Sc₃IrRh₂Ga₃ [P6̄2m] by GGA-PBEsol → lowest optical phonon at the zone centre (negative if imaginary) 84.63 cm⁻¹, resistivity from phonons at 300 K (in the basal plane) 47.49 μΩ cm, resistivity from phonons at 300 K (along c) 26.99 μΩ cm, electron-phonon coupling constant λ 0.469, electrons' mean free path at 300 K 6.011 nm